DFT results

[HSE06 on r²SCAN geometries] amorphous oxide of In and Zn in the atomic ratio 2:1, In atom (bonded to 4 O; 3.70 Å from the defect) at an O vacancy holding two H (charge 0; as two H on metals; the missing O was bonded to 4 In; nearest metals In at 1.7 Å, In at 2.4 Å, In at 2.4 Å, In at 2.8 Å and Zn at 3.7 Å) (remark: such values missed their lab check, which had only other elements; a learned potential made the glass; includes a lasting rearrangement of the glass): ¹¹⁵In NQCC (C_Q) = 342 MHz
[LAK on r²SCAN geometries] amorphous oxide of In and Ga in the atomic ratio 1:2, In atom (bonded to 5 O at 2.08 to 2.21 Å), undefected host, quenched structure no. 8 (remark: such values missed their lab check, which had only other elements; a learned potential made the glass): ¹¹⁵In NQCC (C_Q) = 171 MHz
[LAK on r²SCAN geometries] amorphous oxide of In and Ga in the atomic ratio 2:1, In atom (bonded to 6 O at 2.12 to 2.25 Å), undefected host, quenched structure no. 8 (remark: such values missed their lab check, which had only other elements; a learned potential made the glass): ¹¹⁵In NQCC (C_Q) = -121 MHz
[HSE06 on r²SCAN geometries] amorphous multicomponent oxide with In, Ga and Zn cations in a mole ratio of 5:1:6, In atom (bonded to 5 O; 2.18 Å from the defect) at an O vacancy (charge +2; the missing O was bonded to 2 In and 2 Zn; nearest metals In at 2.2 Å, Zn at 2.5 Å, Zn at 2.5 Å, Zn at 2.9 Å and Zn at 3.2 Å) (remark: such values missed their lab check, which had only other elements; a learned potential made the glass; includes a lasting rearrangement of the glass): ¹¹⁵In NQCC (C_Q) = 244 MHz
[r2SCAN] amorphous multicomponent oxide with In, Ga and Zn cations in a mole ratio of 4:1:1, In atom (bonded to 6 O; 3.60 Å from the defect) at an O vacancy holding one H (charge -1; as H on metal; the missing O was bonded to 3 In; nearest metals In at 1.4 Å, In at 2.2 Å, In at 2.6 Å, In at 3.6 Å and Ga at 3.8 Å) (remark: such values missed their lab check, which had only other elements; a learned potential made the glass; metals trap two of the electrons, and in HSE06 such forms are almost never as stable as charge +1; includes a lasting rearrangement of the glass): ¹¹⁵In NQCC (C_Q) = 197 MHz, EFG tensor asymmetry = 0.72
[LAK on r²SCAN geometries] amorphous multicomponent oxide with In, Ga and Zn cations in a mole ratio of 2:1:1, In atom (bonded to 6 O at 2.10 to 2.48 Å), undefected host, quenched structure no. 8 (remark: such values missed their lab check, which had only other elements; a learned potential made the glass): ¹¹⁵In NQCC (C_Q) = 108 MHz
[HSE06 on r²SCAN geometries] amorphous oxide of In and Zn in the atomic ratio 5:1, In atom (bonded to 5 O and 1 H; to 5 O without the defect; 1.90 Å from the defect) at interstitial H (charge -1; as H on metal; nearest metals In at 1.8 Å, In at 1.9 Å, Zn at 2.2 Å, Zn at 3.5 Å and In at 3.5 Å) (remark: such values missed their lab check, which had only other elements; a learned potential made the glass; usually not the lowest form at this charge): ¹¹⁵In NQCC (C_Q) = -223 MHz
[r2SCAN] amorphous multicomponent oxide with In, Ga and Zn cations in a mole ratio of 10:1:1, In atom (bonded to 6 O; 3.28 Å from the defect) at an O vacancy holding one H (charge -1; as H on metal; the missing O was bonded to 4 In; nearest metals In at 2.0 Å, In at 2.0 Å, In at 2.5 Å, In at 2.5 Å and Zn at 3.4 Å) (remark: such values missed their lab check, which had only other elements; a learned potential made the glass; it may ionize in a larger cell; metals trap two of the electrons, and in HSE06 such forms are almost never as stable as charge +1): ¹¹⁵In NQCC (C_Q) = 178 MHz, EFG tensor asymmetry = 0.52
[HSE06 on r²SCAN geometries] low-density amorphous InGaZnO4 (4.75 g/cm³), In atom (bonded to 5 O; 3.72 Å from the defect) at an O vacancy holding two H (charge 0; as two H on metals; the missing O was bonded to 2 In, 1 Ga and 1 Zn; nearest metals In at 2.0 Å, Ga at 2.3 Å, Zn at 2.6 Å, In at 2.6 Å and Zn at 3.5 Å) (remark: such values missed their lab check, which had only other elements; a learned potential made the glass; includes a lasting rearrangement of the glass; the sign means little, as η is near 1): ¹¹⁵In NQCC (C_Q) = -186 MHz
[r²SCAN with semicore states] amorphous oxide of In and Ga in the atomic ratio 3:1, In atom (bonded to 6 O at 2.06 to 2.47 Å), undefected host, quenched structure no. 7 (remark: such values missed their lab check, which had only other elements; a learned potential made the glass): ¹¹⁵In NQCC (C_Q) = 355 MHz
[HSE06 on r²SCAN geometries] amorphous multicomponent oxide with In, Ga and Zn cations in a mole ratio of 3:1:2, In atom (bonded to 7 O; to 5 O without the defect; 2.85 Å from the defect) at interstitial H (charge +1; as a hydroxyl; nearest metals Zn at 2.5 Å, In at 2.5 Å, In at 2.8 Å, In at 2.9 Å and Ga at 2.9 Å) (remark: such values missed their lab check, which had only other elements; a learned potential made the glass): ¹¹⁵In NQCC (C_Q) = -493 MHz
[LAK on r²SCAN geometries] amorphous multicomponent oxide with In, Ga and Zn cations in a mole ratio of 3:1:1, In atom (bonded to 6 O at 2.04 to 2.33 Å), undefected host, quenched structure no. 5 (remark: such values missed their lab check, which had only other elements; a learned potential made the glass): ¹¹⁵In NQCC (C_Q) = 187 MHz